[WC] ZrTa2N3 [C2/m]: mean density of states in a window of roughly ±0.4 eV centred on EF = 0.388 states/eV per atom
[PBE] trigonal SbTaC2 [P3m1, No. 156]: theoretical Eg = 0.00 eV
[LDA] orthorhombic ordered GeS0.5Se0.5 [Amm2, No. 38] (remark: without LO-TO splitting): highest optical phonon frequency at Γ = 286 cm^-1
[rev-vdW-DF2] monoclinic Pb5Ge3O8 [Cm, No. 8], -3% biaxial strain in the (010) plane: cell parameter a = 4.841 Å, lattice parameter b = 4.931 Å, lattice constant c = 22.62 Å, crystal density = 8.498 g/cm³, mean distance to the closest neighbouring atom = 2.107 Å, shortest Ge–neighbor distance in the first coordination shell = 1.891 Å